r2SCAN+rVV10 predicts that a surface O atom (bonded to Si, and to Ni of the adsorbate; 0.2 Å below the adsorbate-free surface's top heavy atom) beside the adsorbed product of the step O-Ni(acac)* + N2H4 → O-Ni(NHNH2)* + Hacac (earlier: Ni(acac)2 binds at O-H and loses acac as Hacac) on α-cristobalite SiO2(101) with 4.9 single silanols per nm² (coverage 0.61 per nm²) (remark: the product may have lower forms) has a length of the O–Si bond of 1.57 Å and a r(O_surf–Ni_ads) of 1.83 Å.